the third intermediate in the aqueous cleavage of the Si-N bond of SiF3-NHSiH3 (a cluster model of silicon nitride) by H2F3⁻, 3 further explicit waters, etchant at 1 mol/L, associative path; at this point: adduct by ωB97M-V/SMD//B3LYP-D4 → Si-N Wiberg bond order (bond to the leaving group) 0.43, intrinsic atomic orbital charge on the central Si 1.98 e, intrinsic atomic orbital charge on the leaving N -0.94 e, Si-O Wiberg bond order (new bond) 0.44
first intermediate in the aqueous cleavage of the Si-N bond of SiF3-NH2 (a cluster model of silicon nitride) by HF with H3O⁺, 3 further explicit waters, etchant at 1 mol/L, its parts already together, associative path; at this point: adduct by ωB97M-V/SMD//B3LYP-D4 → Si-N Wiberg bond order (bond to the leaving group) 0.49, intrinsic atomic orbital charge on the central Si 2.08 e, intrinsic atomic orbital charge on the leaving N -0.79 e
second transition state in the aqueous cleavage of the Si-N bond of Si(NH2)2(OH)-NHSiH3 (a cluster model of silicon nitride) by HF with H3PO4, 3 further explicit waters, etchant at 1 mol/L, its parts already together, associative path; at this point: Si-O forms by ωB97M-V/SMD//B3LYP-D4 → Si-N Wiberg bond order (bond to the leaving group) 0.76, intrinsic atomic orbital charge on the central Si 1.86 e, intrinsic atomic orbital charge on the leaving N -1.21 e, Si-O Wiberg bond order (forming bond) 0.04
the seventh transition state in the aqueous cleavage of the Si-N bond of Si(NH2)3-NHSi(NH2)3 (a cluster model of silicon nitride) by HF with H3O⁺, 3 further explicit waters, etchant at 1 mol/L, its parts already together, associative path; at this point: H transfer by ωB97M-V/SMD//B3LYP-D4 → Si-N Wiberg bond order (bond to the leaving group) 0.47, intrinsic atomic orbital charge on the central Si 1.78 e, intrinsic atomic orbital charge on the leaving N -0.95 e
intermediate in the aqueous cleavage of the Si-N bond of Si(OH)2-NH in the ring Si(OH)2NH(SiH2NH)2 (a cluster model of silicon nitride) by HF2⁻, 3 further explicit waters, etchant at 1 mol/L, associative path; at this point: adduct by ωB97M-V/SMD//B3LYP-D4 → Si-N Wiberg bond order (bond to the leaving group) 0.42, intrinsic atomic orbital charge on the central Si 1.85 e, intrinsic atomic orbital charge on the leaving N -0.95 e, Si-F Wiberg bond order (new bond) 0.50
second intermediate species in hydrolytic Si–N bond scission aided by H2SO4 in Si(NH2)3-N(SiH3)2 (a molecular model of silicon nitride) in aqueous medium, 3 further explicit waters, etchant at 1 mol/L, its parts already together, associative path; at this point: adduct by ωB97M-V/SMD//B3LYP-D4 → Si-N Wiberg bond order (bond to the leaving group) 0.67, intrinsic atomic orbital charge on the central Si 1.73 e, intrinsic atomic orbital charge on the leaving N -1.34 e, Si-O Wiberg bond order (new bond) 0.71
second transition state in the aqueous cleavage of the Si-N bond of Si(NH2)2(OH)-NHSiH3 (a cluster model of silicon nitride) by water, 3 further explicit waters, in pure water, associative path; at this point: 2 H transfers by ωB97M-V/SMD//B3LYP-D4 → Si-N Wiberg bond order (bond to the leaving group) 0.72, intrinsic atomic orbital charge on the central Si 1.74 e, intrinsic atomic orbital charge on the leaving N -1.19 e
the second transition state in the aqueous cleavage of the Si-N bond of Si(CH3)(OH)2-NHSiH3 (a cluster model of SiCN) by F⁻, 3 further explicit waters, etchant at 1 mol/L, associative path; at this point: H transfer by ωB97M-V/SMD//B3LYP-D4 → Si-N Wiberg bond order (bond to the leaving group) 0.48, intrinsic atomic orbital charge on the central Si 1.79 e, intrinsic atomic orbital charge on the leaving N -1.05 e
second intermediate in the aqueous cleavage of the Si-N bond of SiF-NH at a corner of the cage Si4(NH)6, whose other corners bear H (a cluster model of silicon nitride) by water, 3 further explicit waters, in pure water, associative path; at this point: adduct by ωB97M-V/SMD//B3LYP-D4 → Si-N Wiberg bond order (bond to the leaving group) 0.37, intrinsic atomic orbital charge on the central Si 1.81 e, intrinsic atomic orbital charge on the leaving N -0.95 e, Si-O Wiberg bond order (new bond) 0.72
the fourth intermediate in the aqueous cleavage of the Si-N bond of SiH(NH2)2-NHSiH3 (a cluster model of hydrogen-rich nitride or polysilazane) by HF, 3 further explicit waters, etchant at 1 mol/L, associative path; at this point: adduct by ωB97M-V/SMD//B3LYP-D4 → Si-N Wiberg bond order (bond to the leaving group) 0.47, intrinsic atomic orbital charge on the central Si 1.57 e, intrinsic atomic orbital charge on the leaving N -0.98 e
the second intermediate in the aqueous cleavage of the Si-N bond of Si(NH2)2(OH)-NHSiH3 (a cluster model of silicon nitride) by HF2⁻, 3 further explicit waters, etchant at 1 mol/L, associative path; at this point: adduct by ωB97M-V/SMD//B3LYP-D4 → Si-N Wiberg bond order (bond to the leaving group) 0.52, intrinsic atomic orbital charge on the central Si 1.81 e, intrinsic atomic orbital charge on the leaving N -0.99 e, Si-F Wiberg bond order (new bond) 0.48
second transition state in the aqueous cleavage of the Si-N bond of Si(NH2)2(OH)-NH2 (a cluster model of silicon nitride) by acid hydrolysis with H3O⁺, 3 further explicit waters, etchant at 1 mol/L, associative path; at this point: 3 H transfers by ωB97M-V/SMD//B3LYP-D4 → Si-N Wiberg bond order (bond to the leaving group) 0.41, intrinsic atomic orbital charge on the central Si 1.77 e, intrinsic atomic orbital charge on the leaving N -0.76 e
second transition state in the aqueous cleavage of the Si-N bond of Si(NHSiH3)2F-NHSiH3 (a cluster model of silicon nitride) by F⁻, 3 further explicit waters, etchant at 1 mol/L, associative path; at this point: 2 H transfers by ωB97M-V/SMD//B3LYP-D4 → Si-N Wiberg bond order (bond to the leaving group) 0.75, intrinsic atomic orbital charge on the central Si 1.77 e, intrinsic atomic orbital charge on the leaving N -1.17 e
first intermediate in the aqueous cleavage of the Si-N bond of Si(NH2)2-NH in the ring Si(NH2)2NH(SiH2NH)2 (a cluster model of silicon nitride) by HF2⁻, 3 further explicit waters, etchant at 1 mol/L, associative path; at this point: adduct by ωB97M-V/SMD//B3LYP-D4 → Si-N Wiberg bond order (bond to the leaving group) 0.73, intrinsic atomic orbital charge on the central Si 1.76 e, intrinsic atomic orbital charge on the leaving N -1.19 e, Si-F Wiberg bond order (new bond) 0.48
the second transition state in the aqueous cleavage of the Si-N bond of Si(NHSiH3)2(OH)-NHSiH3 (a cluster model of silicon nitride) by OH⁻ with N(CH3)4⁺, 3 further explicit waters, etchant at 1 mol/L, its parts already together, associative path; at this point: H transfer by ωB97M-V/SMD//B3LYP-D4 → Si-N Wiberg bond order (bond to the leaving group) 0.48, intrinsic atomic orbital charge on the central Si 1.73 e, intrinsic atomic orbital charge on the leaving N -1.04 e
the fourth transition state in the aqueous cleavage of the Si-N bond of SiF3-NHSiH3 (a cluster model of silicon nitride) by OH⁻, 3 further explicit waters, etchant at 1 mol/L, associative path; at this point: Si-N breaks by ωB97M-V/SMD//B3LYP-D4 → Si-N Wiberg bond order (bond to the leaving group) 0.25, intrinsic atomic orbital charge on the central Si 1.98 e, intrinsic atomic orbital charge on the leaving N -0.97 e